{"formula": "Sn2Te2Se", "sg": "R-3m", "xc": "rVV10", "mean atomic volume [Å^3/atom]": 31.2}
{"formula": "AgCu2PS4", "sg": "Pmn21", "case": "Mn substituting for Cu, 1 in 8", "xc": "r²SCAN+rVV10", "total spin magnetic moment of the cell [μB]": 4, "largest local spin magnetic moment μ_spin [μB]": 3.983}
{"formula": "GaSc3O", "sg": "Cmcm", "xc": "HSE06", "computed band gap [eV]": 0.00}
{"formula": "Pt3Ni2Al", "sg": "Cmmm", "case": "(010) surface, 5.8 Å film", "xc": "r2SCAN", "net magnetization [μB/atom]": 0.46}
{"formula": "BeSrAsH", "sg": "P4/nmm", "case": "neutral interstitial H, 32-atom cell, μ_i = μ_i(pure element)", "xc": "BEEF-vdW", "remark": "doubtful: it includes the strain energy of another functional's geometry", "E_f [eV]": 1.84}
{"formula": "thortveitite-type scandium pyrogermanate", "case": "Pb atom occupying a Sc lattice site, 12.5% Pb doping", "xc": "PBEsol", "total spin magnetic moment of the cell [μB]": 1, "largest local spin magnetic moment μ_spin [μB]": 0.179}
{"formula": "SrCu2Sn", "sg": "R-3m", "xc": "PET-MAD-S 1.6 (machine-learned potential)", "lowest Γ-point phonon frequency excluding acoustic modes (imaginary reported as negative) [1/cm]": 47.84}
{"formula": "AlSc2Ca2Se6", "sg": "C2/m", "xc": "r²SCAN+D3(BJ)-ATM", "density of states N(E) averaged over approximately E_F ± 0.4 eV [states/eV per atom]": 0.352, "ΔE_mix vs. C2/m Ca2Sc3Se6 and C2/m Ca2Al3Se6 [meV per atom]": 5.878}